DFT results

a-Si0.51Ca0.49O0.989N0.347 was studied in r2SCAN+rVV10 (remark: a learned potential made the glass), where its Cahill-Pohl minimum thermal conductivity at room temperature equals 1.1 W m⁻¹ K⁻¹, its Cahill–Pohl κ_min in the high-temperature limit equals 1.3 W m⁻¹ K⁻¹, its longitudinal acoustic velocity equals 6.46 km/s and its transverse acoustic velocity equals 3.49 km/s.
Within r2SCAN with HSE06's shift, a-Hf0.55Si0.45O1.769N0.154 (remark: a learned potential made the glass) is found to have a calculated Tauc optical gap of 5.040 eV and a n (λ = 633 nm) of 1.882.